crystal & space group & system & functional & result \\
\hline
HfZrC2 & R-3m & - & DFT-LDA & density of states within about 0.2 eV of the Fermi level 0.149 states/eV per atom \\
CuCoSeTe & - & two-dimensional structure & revPBE & density of states within about 0.2 eV of the Fermi level 0.862 states/eV per atom; spin polarisation near the Fermi level -46.88 %; largest spin moment on one atom 1.733 μB \\
NbCr$_{2}$Si$_{6}$ & C222, orthorhombic & - & BLYP & density of states within about 0.2 eV of the Fermi level 0.448 states/eV per atom \\
copper gallium sulfide & P3m1, trigonal & (0001) biaxial strain, ε = +1% & DFT (PBE) & density of states within about 0.2 eV of the Fermi level 0.125 states/eV per atom \\